[r2SCAN+rVV10 with HSE06 band edges] Ca3BiN(110)/SrF2(110) junction: ΔE_v (film relative to the substrate) = 7.39 eV, ΔE_c (film relative to the substrate) = -0.970 eV
[r2SCAN+rVV10 with HSE06 band edges] InSb(110)/NaCl(100) junction: ΔE_v (film relative to the substrate) = 2.98 eV, ΔE_c (film relative to the substrate) = -3.62 eV
[r2SCAN+rVV10 with HSE06 band edges] SrN6(001)/Si(110) junction: ΔE_v (film relative to the substrate) = -2.32 eV, ΔE_c (film relative to the substrate) = 1.48 eV
[r2SCAN+rVV10 with HSE06 band edges] Pm-3m CsPbBr3(100) on P-3m1 PtS2(0001): ΔE_v (film relative to the substrate) = 1.05 eV, ΔE_c (film relative to the substrate) = 0.868 eV
[r2SCAN+rVV10 with HSE06 band edges] BeAl2O4(101)/Ta3N5(110) junction: ΔE_v (film relative to the substrate) = -1.71 eV, ΔE_c (film relative to the substrate) = 4.46 eV
[r2SCAN+rVV10 with HSE06 band edges] PrSF(001)/Si(110) junction, coincidence cell 4 (remark: 4f levels left out): ΔE_v (film relative to the substrate) = -1.68 eV, ΔE_c (film relative to the substrate) = -0.717 eV
[r2SCAN+rVV10 with HSE06 band edges] Zn3P2(100)/MgSe(100) junction, coincidence cell 2: ΔE_v (film relative to the substrate) = 1.40 eV, ΔE_c (film relative to the substrate) = 0.0383 eV
[r2SCAN+rVV10 with HSE06 band edges] AgGaS2(101)/LiRhO2(10-14) junction: ΔE_v (film relative to the substrate) = 0.497 eV, ΔE_c (film relative to the substrate) = -0.614 eV
[r2SCAN+rVV10 with HSE06 band edges] LuNiSb(110)/ZnF2(110) junction: ΔE_v (film relative to the substrate) = 5.18 eV, ΔE_c (film relative to the substrate) = -0.629 eV
[r2SCAN+rVV10 with HSE06 band edges] R-3m CsICl2(10-11) on C2/m Ca3V2O8(11-2): ΔE_v (film relative to the substrate) = 1.50 eV, ΔE_c (film relative to the substrate) = -0.296 eV
[r2SCAN+rVV10 with HSE06 band edges] SiO2(100) (P41212)/InP(110) junction: ΔE_v (film relative to the substrate) = -2.99 eV, ΔE_c (film relative to the substrate) = 3.18 eV
[r2SCAN+rVV10 with HSE06 band edges] CrN(100)/TiPtGe(100) junction: ΔE_v (film relative to the substrate) = -0.597 eV, ΔE_c (film relative to the substrate) = -0.483 eV